PET-MAD-S 1.6 (machine-learned potential) gives trigonal Zn₃Hg₂Cd₄Mg₃S₁₂ (#157) a Hill shear modulus of 19.13 GPa, a VRH-averaged elastic modulus E of 51.96 GPa, a Γ-point frequency of the computational cell's topmost phonon branch of 374.7 cm⁻¹ and a mixing enthalpy with respect to P3m1 MgCd₂ZnS₄ and P3m1 MgHg₂ZnS₄ of 0.215 meV/atom.